Simulation summary

interstitial Y in amorphous Ta₇₅Si₂₅, relaxed from the largest voids, mean over sites | RPBE on r²SCAN geometries (remark: the same calculation in r2SCAN missed its lab check; a learned potential made the glass; single hops understate the barrier to diffusion) | barrier of the easiest single hop: 2.01 eV | solution energy at the easiest hop's saddle (against bulk Y): 4.82 eV
interstitial P in amorphous Cu₅₀Ta₅₀, relaxed from the largest voids, mean over sites | r2SCAN meta-GGA (remark: this method missed its lab check; a learned potential made the glass; some hops end in hardly any well; other atoms move most in some hops; single hops understate the barrier to diffusion) | barrier of the easiest single hop: 0.88 eV
interstitial Be in amorphous WSi₂, relaxed from the largest voids, mean over sites | PBEsol on r²SCAN geometries (remark: the same calculation in r2SCAN missed its lab check; a learned potential made the glass; the glass settled further at some sites; single hops understate the barrier to diffusion) | barrier of the easiest single hop: 0.69 eV | solution energy at the easiest hop's saddle (against bulk Be): 0.56 eV
interstitial P in amorphous Ru₃₇Ta₃₇N₂₆, relaxed from the largest voids, mean over sites | PBEsol on r²SCAN geometries (remark: the same calculation in r2SCAN missed its lab check; a learned potential made the glass; single hops understate the barrier to diffusion) | barrier of the easiest single hop: 1.37 eV | solution energy at the easiest hop's saddle (against bulk P): 0.86 eV